Q: What does r²SCAN+rVV10 give for TiSnSe4O12 [P-1] (remark: doubtful: it includes the strain energy of another functional's geometry)?
A: The energy of mixing from SnSe2O6 and TiSe2O6 in the P21/c structure is -0.929 meV/atom.